Computed values

- Zn₅BeGa₂Al₁₀O₂₄ (space group C2): r²SCAN electronic dielectric permittivity εel (r2SCAN meta-GGA) 3.28
- CsNO₂ (space group P3₁21): r²SCAN electronic dielectric permittivity εel (r2SCAN meta-GGA) 2.43